{"compound": "delafossite CuYO2", "space_group": "R-3m, #166", "method": "DFT (PBEsol)", "unit cell dimension a [Å]": 3.512, "unit-cell parameter c [Å]": 16.93, "mass density [g/cm3]": 5.081, "avg. NN distance r_NN [Å]": 1.922, "shortest nearest-neighbor distance [Å]": 1.806, "experiment": "a = 3.533, c = 17.136 Å (delafossite)"}
{"compound": "monoclinic ordered Ta0.75Nb0.25NO", "space_group": "Cm, #8", "system": "substitutional C impurity at the N site (next to 1 Nb and 1 Ta), 8.33% C", "method": "r2SCAN meta-GGA", "unit cell dimension a [Å]": 13.14, "unit-cell edge length b [Å]": 3.864, "unit-cell parameter c [Å]": 6.756, "mean dopant–neighbour distance over the 2 closest atoms [Å]": 1.997, "relative variation of the volume per atom [%]": 0.655}